Sn4S5Se3 (P3m1) was studied in LDA, where its c33 equals 34.52 GPa, its c44 equals 12.09 GPa and its Poisson's ratio (Voigt–Reuss–Hill average) equals 0.247. Within r²SCAN, Sc₅InN₆ (P4/mmm, #123) is found to have a c33 of 357.4 GPa, a c44 of 162.0 GPa, a Poisson's ratio (Voigt–Reuss–Hill average) of 0.200, a longitudinal sound velocity vl (polycrystalline) of 8.970 km s⁻¹, an aggregate shear-wave velocity VS of 5.491 km s⁻¹ and a Debye temperature derived from elastic moduli of 795.3 K.